First-principles data

1. amorphous In-Ga mixed oxide with a molar In-to-Ga ratio of 1:5, In atom (bonded to 5 O at 2.05 to 2.21 Å), pristine structure from quench run 8: HSE06 on r2SCAN geometries (remark: such values missed their lab check, which had only other elements; a learned potential made the glass) C_Q (e²qQ/h) of ¹¹⁵In 265 MHz
2. In2O3 in the amorphous state, In atom (bonded to 5 O; to 6 O without the defect; 2.55 Å from the defect) at an O vacancy holding one H (charge +1; as H on metal; the missing O was bonded to 4 In; nearest metals In at 2.2 Å, In at 2.3 Å, In at 2.3 Å, In at 2.6 Å and In at 3.9 Å): LAK on r2SCAN geometries (remark: such values missed their lab check, which had only other elements; a learned potential made the glass) C_Q (e²qQ/h) of ¹¹⁵In -277 MHz
3. amorphous In-Zn mixed oxide with a molar In-to-Zn ratio of 1:1, In atom (bonded to 5 O; 3.05 Å from the defect) at an O vacancy (charge 0; the missing O was bonded to 3 In and 1 Zn; nearest metals Zn at 1.6 Å, In at 2.0 Å, In at 2.0 Å, In at 2.9 Å and In at 3.1 Å): r2SCAN (remark: such values missed their lab check, which had only other elements; a learned potential made the glass) C_Q (e²qQ/h) of ¹¹⁵In -89 MHz, ηQ 0.34
4. amorphous In-Zn oxide (In:Zn = 2:1), In atom (bonded to 4 O at 2.05 to 2.08 Å), defect-free, quenched sample 7: HSE06 on r2SCAN geometries (remark: such values missed their lab check, which had only other elements; a learned potential made the glass) C_Q (e²qQ/h) of ¹¹⁵In 181 MHz